Simulation summary

| Formula | Symmetry | Functional | ΔHf [eV atom⁻¹] |
|---|---|---|---|
| Ca3NdCu2Al2O10 | P21 | r2SCAN | -2.69 |